With DFT-r2SCAN, we obtain for Mo5W4Ta (P4/mmm) (remark: metallic, and in good metals electrons carry most of the heat) a B/G of 2.11, a longitudinal speed of sound of 5.65 km s⁻¹, a shear sound velocity of 3.05 km s⁻¹, an average sound speed v_avg of 3.40 km s⁻¹, a Debye temperature θ_D of 402 K and a theoretical minimum κ_L of 1.0 W/(m·K).
Calculations on V3Ta2Si (R-3m) with DFT-r2SCAN (remark: metallic, and in good metals electrons carry most of the heat) yield a B/G of 2.40, a longitudinal speed of sound of 5.59 km s⁻¹, a shear sound velocity of 2.89 km s⁻¹, an average sound speed v_avg of 3.24 km s⁻¹, a Debye temperature θ_D of 395 K and a theoretical minimum κ_L of 1.1 W/(m·K).
With r²SCAN+U, we obtain for Mn(BF4)F (C2/c) a B/G of 1.75, a longitudinal speed of sound of 3.86 km s⁻¹, a shear sound velocity of 2.20 km s⁻¹, an average sound speed v_avg of 2.44 km s⁻¹, a Debye temperature θ_D of 308 K and a theoretical minimum κ_L of 0.83 W/(m·K).
With DFT-r2SCAN, we obtain for Zr2MgAg2F14 (C2/m) a B/G of 2.50, a longitudinal speed of sound of 5.30 km s⁻¹, a shear sound velocity of 2.71 km s⁻¹, an average sound speed v_avg of 3.03 km s⁻¹, a Debye temperature θ_D of 372 K and a theoretical minimum κ_L of 1.0 W/(m·K).
Calculations on LaInWO6 (P-31c) with DFT-r2SCAN yield a B/G of 2.78, a longitudinal speed of sound of 5.36 km s⁻¹, a shear sound velocity of 2.64 km s⁻¹, an average sound speed v_avg of 2.97 km s⁻¹, a Debye temperature θ_D of 364 K and a theoretical minimum κ_L of 1.0 W/(m·K).
With DFT-r2SCAN, we obtain for SnAu3P7 (P2_1/m) a B/G of 1.86, a longitudinal speed of sound of 4.74 km s⁻¹, a shear sound velocity of 2.65 km s⁻¹, an average sound speed v_avg of 2.95 km s⁻¹, a Debye temperature θ_D of 327 K and a theoretical minimum κ_L of 0.77 W/(m·K).
With DFT-r2SCAN, we obtain for FeNb4S8 (P63/mmc) (remark: metallic, and in good metals electrons carry most of the heat) a B/G of 1.41, a longitudinal speed of sound of 5.72 km s⁻¹, a shear sound velocity of 3.46 km s⁻¹, an average sound speed v_avg of 3.82 km s⁻¹, a Debye temperature θ_D of 433 K and a theoretical minimum κ_L of 1.0 W/(m·K).
With DFT-r2SCAN, we obtain for WNbTa2 (Fm-3m) (remark: metallic, and in good metals electrons carry most of the heat) a B/G of 3.52, a longitudinal speed of sound of 4.48 km s⁻¹, a shear sound velocity of 2.03 km s⁻¹, an average sound speed v_avg of 2.29 km s⁻¹, a Debye temperature θ_D of 264 K and a theoretical minimum κ_L of 0.71 W/(m·K).
With DFT-r2SCAN, we obtain for Pd2CaSrAs2 (P-3m1) (remark: metallic, and in good metals electrons carry most of the heat) a B/G of 2.41, a longitudinal speed of sound of 4.35 km s⁻¹, a shear sound velocity of 2.25 km s⁻¹, an average sound speed v_avg of 2.52 km s⁻¹, a Debye temperature θ_D of 265 K and a theoretical minimum κ_L of 0.62 W/(m·K).
With r²SCAN+rVV10, we obtain for MgY3Sr3S8 (R-3m) (remark: metallic, and in good metals electrons carry most of the heat) a B/G of 1.64, a longitudinal speed of sound of 5.76 km s⁻¹, a shear sound velocity of 3.34 km s⁻¹, an average sound speed v_avg of 3.71 km s⁻¹, a Debye temperature θ_D of 379 K and a theoretical minimum κ_L of 0.82 W/(m·K).
With r²SCAN+rVV10, we obtain for La3Ba2Te6 (C2/m) (remark: metallic, and in good metals electrons carry most of the heat) a B/G of 1.83, a longitudinal speed of sound of 3.31 km s⁻¹, a shear sound velocity of 1.86 km s⁻¹, an average sound speed v_avg of 2.07 km s⁻¹, a Debye temperature θ_D of 179 K and a theoretical minimum κ_L of 0.33 W/(m·K).
Calculations on Rh12Hf3Sc (P4/mmm) with DFT-r2SCAN (remark: metallic, and in good metals electrons carry most of the heat) yield a B/G of 1.99, a longitudinal speed of sound of 5.52 km s⁻¹, a shear sound velocity of 3.03 km s⁻¹, an average sound speed v_avg of 3.38 km s⁻¹, a Debye temperature θ_D of 408 K and a theoretical minimum κ_L of 1.1 W/(m·K).
Calculations on Ru5V4Hf (P4/mmm) with DFT-r2SCAN (remark: metallic, and in good metals electrons carry most of the heat) yield a B/G of 2.75, a longitudinal speed of sound of 5.82 km s⁻¹, a shear sound velocity of 2.88 km s⁻¹, an average sound speed v_avg of 3.23 km s⁻¹, a Debye temperature θ_D of 398 K and a theoretical minimum κ_L of 1.1 W/(m·K).
With DFT-r2SCAN, we obtain for Ir3ZrY2 (P6_3/mmc) (remark: metallic, and in good metals electrons carry most of the heat) a B/G of 3.45, a longitudinal speed of sound of 4.31 km s⁻¹, a shear sound velocity of 1.97 km s⁻¹, an average sound speed v_avg of 2.22 km s⁻¹, a Debye temperature θ_D of 246 K and a theoretical minimum κ_L of 0.64 W/(m·K).
Calculations on C6H4N2S2 (P21/c) with r²SCAN+rVV10 yield a B/G of 2.19, a longitudinal speed of sound of 3.74 km s⁻¹, a shear sound velocity of 1.99 km s⁻¹, an average sound speed v_avg of 2.22 km s⁻¹, a Debye temperature θ_D of 290 K and a theoretical minimum κ_L of 0.83 W/(m·K).
Calculations on MgAg6Zn (P4/mmm) with DFT-r2SCAN (remark: metallic, and in good metals electrons carry most of the heat) yield a B/G of 3.32, a longitudinal speed of sound of 3.86 km s⁻¹, a shear sound velocity of 1.79 km s⁻¹, an average sound speed v_avg of 2.02 km s⁻¹, a Debye temperature θ_D of 234 K and a theoretical minimum κ_L of 0.63 W/(m·K).
Calculations on Bi2Y4AsS (P2/m) with r²SCAN+rVV10 (remark: metallic, and in good metals electrons carry most of the heat) yield a B/G of 1.57, a longitudinal speed of sound of 4.45 km s⁻¹, a shear sound velocity of 2.61 km s⁻¹, an average sound speed v_avg of 2.89 km s⁻¹, a Debye temperature θ_D of 288 K and a theoretical minimum κ_L of 0.60 W/(m·K).
Calculations on Co3WTi4 (P4/mmm) with DFT-r2SCAN (remark: metallic, and in good metals electrons carry most of the heat) yield a B/G of 2.18, a longitudinal speed of sound of 5.77 km s⁻¹, a shear sound velocity of 3.08 km s⁻¹, an average sound speed v_avg of 3.44 km s⁻¹, a Debye temperature θ_D of 424 K and a theoretical minimum κ_L of 1.1 W/(m·K).
With DFT-r2SCAN, we obtain for Sn4CuPdBa2 (Amm2) (remark: metallic, and in good metals electrons carry most of the heat) a B/G of 1.81, a longitudinal speed of sound of 3.69 km s⁻¹, a shear sound velocity of 2.08 km s⁻¹, an average sound speed v_avg of 2.31 km s⁻¹, a Debye temperature θ_D of 227 K and a theoretical minimum κ_L of 0.48 W/(m·K).
With DFT-r2SCAN, we obtain for GaAg (Pnma) (remark: metallic, and in good metals electrons carry most of the heat) a B/G of 3.25, a longitudinal speed of sound of 3.78 km s⁻¹, a shear sound velocity of 1.76 km s⁻¹, an average sound speed v_avg of 1.99 km s⁻¹, a Debye temperature θ_D of 228 K and a theoretical minimum κ_L of 0.60 W/(m·K).
With DFT-r2SCAN, we obtain for Au2Ag2Ca (I4/mmm) (remark: metallic, and in good metals electrons carry most of the heat) a B/G of 4.82, a longitudinal speed of sound of 3.18 km s⁻¹, a shear sound velocity of 1.28 km s⁻¹, an average sound speed v_avg of 1.45 km s⁻¹, a Debye temperature θ_D of 156 K and a theoretical minimum κ_L of 0.42 W/(m·K).
Calculations on TlPdGd (P-62m) with DFT-r2SCAN (remark: metallic, and in good metals electrons carry most of the heat) yield a B/G of 2.95, a longitudinal speed of sound of 3.37 km s⁻¹, a shear sound velocity of 1.63 km s⁻¹, an average sound speed v_avg of 1.83 km s⁻¹, a Debye temperature θ_D of 193 K and a theoretical minimum κ_L of 0.46 W/(m·K).
Calculations on Ti5GeSb2 (I4/mcm) with DFT-r2SCAN (remark: metallic, and in good metals electrons carry most of the heat) yield a B/G of 1.84, a longitudinal speed of sound of 5.83 km s⁻¹, a shear sound velocity of 3.27 km s⁻¹, an average sound speed v_avg of 3.64 km s⁻¹, a Debye temperature θ_D of 418 K and a theoretical minimum κ_L of 1.0 W/(m·K).
With DFT-r2SCAN, we obtain for ZrRhAu2 (P4/nmm) (remark: metallic, and in good metals electrons carry most of the heat) a B/G of 3.18, a longitudinal speed of sound of 4.14 km s⁻¹, a shear sound velocity of 1.95 km s⁻¹, an average sound speed v_avg of 2.20 km s⁻¹, a Debye temperature θ_D of 253 K and a theoretical minimum κ_L of 0.67 W/(m·K).